cotunnite (PbCl2) (space group Pnma) / r2SCAN+D4 / ΔE_f: -1.5 eV atom⁻¹ [measured: formation enthalpy -85.9 kcal/mol (single crystal, 298 K, emf)]